| Compound | Case | Functional | Remark | Average hop distance along the lowest-barrier percolating path [angstrom] |
|---|---|---|---|---|
| one additional Cl atom incorporated in an amorphous Al60Ti40 matrix | mean over cells | r2SCAN on a learned potential's geometries | the chain of hops may not join up in DFT; a learned potential made the glass | 1.3 |